First-principles data

With r2SCAN+rVV10, we obtain for the reaction [C2H6N]* + AlMe3 → Me* + [C2H6N]AlMe2 (AlMe3 = trimethylaluminium) at a full inhibitor layer of bis(dimethylamino)dimethylsilane (bound by SiMe2(NMe2)2 → SiC4H12N* + C2H6N*; 1.3 per nm²) on pristine W(110) (in-plane cell area 1.48 nm²) (remark: not checked against measurements; from a constrained structure, not a true saddle; the top may be a constrained point on the way into the layer) an ETS − E(separated reactants) of -0.16 eV.

Calculations on MoOCl4 adsorbed on m-HfO2(-111) with surface hydroxyls present as bridging OH (2.3 nm⁻²) and terminal OH (2.3 nm⁻²) (in-plane cell area 1.31 nm²) with rev-vdW-DF2//r2SCAN+rVV10 (remark: not checked against measurements; includes a surface proton's move; the adsorbed molecule has a nearly broken bond) yield an energy change on adsorption of the intact molecule (negative if bound) of -2.17 eV.

With r2SCAN+rVV10, we obtain for tetrakis(dimethylamido)hafnium adsorbed on a full inhibitor layer of benzenethiol (bound by PhSH → C6H5S* + ½ H2; 1.9 per nm²) on pristine Ru(0001) (in-plane cell area 1.57 nm²) a shortest distance from the molecule's Hf to an inhibitor's S of 3.56 angstrom, a precursor Hf height above the top non-hydrogen atom of the undisturbed layer of 3.4 angstrom and a net molecular charge in the adsorbed state (Bader partitioning) of 0.00 e.

Calculations on the reaction O-H* + RuCpEt(CO)2 → O-RuEt(CO)2* + CpH (RuCpEt(CO)2 = dicarbonyl(cyclopentadienyl)(ethyl)ruthenium) at a full inhibitor layer of acetic acid (bound by AcOH + OH* → C2H3O2* + H2O; 3.4 per nm²) on amorphous SiO2 with 4.1×10¹⁴ OH/cm² (supercell area 1.45 nm², p_gas = 10 Pa) with transition-state theory on HSE06-D3(BJ)//r2SCAN+rVV10 (remark: not checked against measurements; one patch of a glass that a learned potential made; the slab has a lower form; with estimated vibrations) yield an Arrhenius activation energy at 250 °C, relative to the adsorbed state of 2.53 eV, a log k (base 10, k in s⁻¹) for the surface reaction from the adsorbed state at 250 °C of -12.4, a common logarithm of the rate coefficient for the reverse process (per second) at 250 °C of 3.7 and a log10 of the probability of reaction per gas-surface collision at 250 °C of -24.2.

With r2SCAN+rVV10, we obtain for bis(acetylacetonato)dicarbonylruthenium adsorbed on a full inhibitor layer of butanethiol (bound by BuSH → C4H9S* + ½ H2; 5.6 per nm²), less one molecule per cell, on clean TiN(100) surface (in-plane cell area 1.78 nm²) (remark: not checked against measurements; its electronic state is in doubt; the reference layer relaxed to a lower form) an energy change on adsorption of the intact molecule (negative if bound) of -0.59 eV.

Calculations on the reaction Ru(tmm)(CO)3 → Ru(tmm)(CO)2* + CO* (Ru(tmm)(CO)3 = tricarbonyl(trimethylenemethane)ruthenium) at a full inhibitor layer of butanethiol (bound by BuSH → C4H9S* + ½ H2; 5.9 per nm²), less one molecule per cell, on pristine Cu(100) (supercell area 1.01 nm², p_gas = 10 Pa) with transition-state theory on r2SCAN+rVV10 (remark: not checked against measurements; the reference layer relaxed to a lower form; with estimated vibrations) yield an Arrhenius activation energy at 250 °C, relative to the adsorbed state of 1.78 eV, a log10(ν / s⁻¹) of the reaction out of the adsorbed state at 250 °C of 12.8, a log k (base 10, k in s⁻¹) for the surface reaction from the adsorbed state at 250 °C of -4.3 and a log10 of the one-way (forward) rate per site in s⁻¹ at 250 °C, with no reverse reaction of -14.6.